First-principles data

[r²SCAN] monoclinic NbW₄Mo (space group C2/m), (100) slab, slab thickness = 15.5 Å: average nearest-neighbour interatomic distance = 2.662 Å, geometric slab thickness excluding atomic radii = 13.97 Å, minimum interatomic distance = 2.536 Å
[r²SCAN+rVV10] tetragonal MgRu₂Ge₂ (space group I4/mmm), osmium atom occupying a ruthenium lattice site, 1/10 substitution (remark: doubtful: it includes the strain energy of another functional's geometry): ΔE_sub = 0.76 eV